First-principles data

## Mo5Ti3 (Cmmm)
optB88-vdW results
remark: doubtful: it includes the strain energy of another functional's geometry
ΔEf: -0.1 eV per atom

## Au3W (Pmmn), under uniaxial strain of -0.75% in the [010] direction
DFT-HSE06 results
volume: 17 Å3/atom